DFT results

Within HSE06, a 2D form of zirconium selenide (ZrSe<sub>2</sub>) (fixed ZrS<sub>2</sub> cell) is found to have a theoretical energy band gap of 0.82 eV. Within r²SCAN, chromium gallium carbide (Cr<sub>3</sub>GaC<sub>2</sub>) in P6<sub>3</sub>/mmc (remark: doubtful: it includes the strain energy of another functional's geometry) is found to have a ΔH<sub>f</sub> of 0.00 eV per atom. MnCuCo4Sn2 in P4/mmm (+1.5% biaxial strain in the (001) plane) was studied in HISS (remark: doubtful: it relaxed to a cell whose proportions differ from the given one's by over 8%), where its theoretical energy band gap equals 0.00 eV. Within OFR2, Li2WF6 in P312 (remark: doubtful: it includes the strain energy of another functional's geometry) is found to have an energy relative to the P-31m ordering with 67% unlike pairs of 37.70 meV/atom.